Calculated properties

1. MgZnO2 (Pmc21) with 12.5% of the Mg sites occupied by Mo (2.6×10²¹ cm⁻³), ordered alloy, periodic array of neutral dopants, at the undoped r2SCAN lattice, site symmetry 1, no spin-orbit coupling: TASK on r²SCAN geometries (remark: not checked against measurements; the host is distorted throughout the cell; another form is close in energy, and other methods may prefer it) calculated mean energy of the majority-spin Mo d level in the gap above the valence band edge 2.19 eV, calculated bottom of the Mo d level in the majority-spin channel within the bandgap, relative to the valence band maximum 1.90 eV, calculated top of the majority-spin Mo d impurity band in the band gap, measured from the valence band maximum 2.55 eV, filling fraction of the majority-spin Mo d state in the bandgap 100 %, Mo character of the majority spin in-gap Mo d level 64 %